Simulation summary

We ran r2SCAN+rVV10 on the reaction O-H* + (O)2Zr(NMe2)2* → (O)3Zr(NMe2)* + HNMe2 (later ligand exchange; following O-H* + Zr(NMe2)4 → O-Zr(NMe2)3* + HNMe2 and then O-H* + O-Zr(NMe2)3* → (O)2Zr(NMe2)2* + HNMe2; the grafted Zr is bonded to three O of the surface) on monoclinic HfO2(001) hydroxylated to 7.6 bridging OH/nm² (1.06 nm² supercell) and found that its saddle-point distance R(H···N) of the bond formed in the reaction is 1.53 Å, its saddle-point distance R(Zr···O) of the bond formed in the reaction is 2.14 Å, its TS bond length of the scissile O-H bond is 1.09 Å, its TS bond length of the scissile Hf-N bond is 4.47 Å, its TS bond length of the scissile Zr-N bond is 2.23 Å and its lower bound on the imaginary frequency of the transition state is 386 cm⁻¹.
We ran r2SCAN+rVV10 on the reaction O-Sn(NMe2)3* + H2 → O-SnH(NMe2)2* + HNMe2 (co-reactant's ligand exchange; following O-H* + Sn(NMe2)4 → O-Sn(NMe2)3* + HNMe2; the grafted Sn is bonded to one O of the surface) on α-cristobalite SiO2(101) with 4.9 single silanols per nm² (1.63 nm² cell) and found that its saddle-point distance R(H···N) of the bond formed in the reaction is 1.38 Å, its saddle-point distance R(Sn···H) of the bond formed in the reaction is 2.23 Å, its H-H distance at the transition state (a bond that the reaction breaks) is 0.99 Å, its TS bond length of the scissile Sn-N bond is 2.15 Å and its lower bound on the imaginary frequency of the transition state is 1202 cm⁻¹.